DFT results

polar o-phase (Pca21) ZrO2 (011) film with 8 layers of metal ions and vacuum on both sides, polar c axis, 38 Å² surface cell with 2 H2O adsorbed per face and 1 H⁺ moved from the P+ face to the P− face
functional: one-shot HSE06 on r2SCAN+rVV10 orbitals and geometries
remark: not checked against measurements; the bare film is only metastable
energy change from the bare film (per cell, taking up H2O, negative if favorable): -6.189 eV

a free-standing (101) film of 5 cation layers cut from tetragonal (P42/nmc) Hf0.5Zr0.5O2, indexed on a 3.6 × 3.6 × 5.2 Å cell, Hf and Zr in alternate planes, with 4 × (O added as a peroxide) on each face per 45 Å² cell
functional: PBEsol on r2SCAN+rVV10 geometries
remark: not checked against measurements; the bare film is only metastable; it may have no barrier to the lower form; only metastable
energy change from the bare film (per O added as a peroxide, taking up O2, negative if favorable): 0.385 eV

polar o-phase (Pca21) HfO2 (011) film with 8 layers of metal ions and vacuum on both sides, polar along c, 1 N_O (positive face) and 1 F_O (negative face) per 37 Å² surface cell
functional: one-shot HSE06 on r2SCAN+rVV10 orbitals and geometries
remark: not checked against measurements; the bare film is only metastable
energy change from the bare film (per pair of charges put on the faces, taking up HF and NH3 and giving off H2O, negative if favorable): -0.112 eV
change in ionisation energy from the bare film (from the bulk band edge, mean of both faces): 0.19 eV